{"compound": "HgZn4S3Se2", "space_group": "R3m", "method": "PBEsol", "bulk modulus [GPa]": 67}
{"compound": "Sn3Si5", "space_group": "R3m", "system": "at p = 2 GPa", "method": "r²SCAN+rVV10+SOC", "volume [Å³/atom]": 24.5}